| crystal | case | method | remark | EB^F(Ta 4f, solid) − EB^V(Ta 4f, TaF5 gas) [eV] |
|---|---|---|---|---|
| TaN(001)/a-HfO2/TaN(001) stack | mean line of the regular Ta atoms inside the electrode in a stack | PBEsol ΔSCF on r2SCAN geometries | one small model of the interface | -11.33 |